DFT results

r2SCAN meta-GGA gives RuAsSe(001) (space group P21/c, monoclinic) (8.5 Å thick layer) a surface energy of 0.93 J/m2.
DFT (PBEsol) gives the (110) surface of YIrGe (space group Pnma) (7.2 Å film) a surface energy of 1.95 J/m2.
r2SCAN+D3(BJ) predicts that Pt2AuCu(11-20) (space group R-3m, rhombohedral) (12.4 Å thick layer) has a surface energy of 2.36 J/m2.
DFT (PBEsol) gives the (110) surface of Sc2RuCo (space group P4/mmm) (8.8 Å film) a surface energy of 2.07 J/m2.
PET-OMat-S (machine-learned potential) predicts that Rh2Zn4GeSi(11-20) (space group P-6m2, hexagonal) (8.1 Å thick layer) (remark: doubtful: the cells may differ in a second way, such as a distortion that only some of them made, so their differences needn't come from the stated change) has a surface energy of 1.10 J/m2.
r2SCAN+rVV10 gives Tl4ZrTe4(110) (space group C2/m, monoclinic) (8.1 Å thick layer) (remark: doubtful: it includes the strain energy of another functional's geometry) a surface energy of 0.44 J/m2.
MACE-MPA-0 (machine-learned potential) predicts that the (101) surface of NbCrN (space group P4/nmm) (8.3 Å film) has a surface energy of 2.65 J/m2.
HSE06 hybrid DFT gives W8Cr(110) (space group I4/mmm, tetragonal) (13.2 Å thick layer) (remark: doubtful: it includes the strain energy of another functional's geometry) a surface energy of 3.71 J/m2.
DFT (PBEsol) predicts that IrPtNi3Al5(110) (space group P4mm, tetragonal) (8.2 Å thick layer) has a surface energy of 1.76 J/m2.
MACE-MPA-0 (machine-learned potential) predicts that NiB(110) (space group I41/amd, tetragonal) (6.2 Å thick layer) has a surface energy of 1.88 J/m2.
DFT (PBEsol) gives the (11-20) surface of IrCo4Ag3 (space group P3m1) (6.7 Å film) a surface energy of 1.83 J/m2.
PET-MAD-S 1.6 (machine-learned potential) predicts that the (001) surface of Sc3Ir2Ga4 (space group C2/m) (13.9 Å film) has a surface energy of 1.49 J/m2.
r2SCAN meta-GGA gives the (110) surface of La3ScZn4 (space group P4/mmm) (4.9 Å film) a surface energy of 0.91 J/m2.
CHGNet 0.3.0 (machine-learned potential) gives Ca2Rh(111) (space group Fm-3m, cubic) (11.8 Å thick layer) a surface energy of 0.46 J/m2.
HSE06 hybrid DFT gives Y3PSe2(11-20) (space group P-3m1, trigonal) (8.0 Å thick layer) (remark: doubtful: it includes the strain energy of another functional's geometry) a surface energy of 1.18 J/m2.
HSEsol predicts that the (100) surface of W5Mo4 (space group I4/mmm) (14.1 Å film) (remark: doubtful: it includes the strain energy of another functional's geometry) has a surface energy of 4.58 J/m2.
SG4 predicts that CaNb2O6(010) (space group C2/m, monoclinic) (5.7 Å thick layer) (remark: doubtful: it includes the strain energy of another functional's geometry) has a surface energy of 0.90 J/m2.
DFT (PBEsol) gives the (11-20) surface of Zr3TiAs4 (space group P3m1) (9.3 Å film) a surface energy of 1.64 J/m2.
BEEF-vdW gives MgFe4Sn6(001) (space group I-42m, tetragonal) (9.5 Å thick layer) (remark: doubtful: it includes the strain energy of another functional's geometry) a surface energy of 0.75 J/m2.
PET-OMAD-S (machine-learned potential) gives Ta3VW4(110) (space group P4/mmm, tetragonal) (4.5 Å thick layer) a surface energy of 3.01 J/m2.
HSE06 hybrid DFT predicts that Ti4PtZn(101) (space group P4/mmm, tetragonal) (8.9 Å thick layer) (remark: doubtful: it includes the strain energy of another functional's geometry) has a surface energy of 2.24 J/m2.
DFT (PBEsol) predicts that Ba3IrC3N3(0001) (space group P63/m, hexagonal) (11.4 Å thick layer) has a surface energy of 0.56 J/m2.
SevenNet-l3i5 (machine-learned potential) predicts that Sr3SeTe2(001) (space group Immm, orthorhombic) (6.9 Å thick layer) has a surface energy of 0.53 J/m2.
r2SCAN meta-GGA predicts that Zr5Fe4Co(110) (space group P4/mmm, tetragonal) (8.9 Å thick layer) (remark: doubtful) has a surface energy of 1.88 J/m2.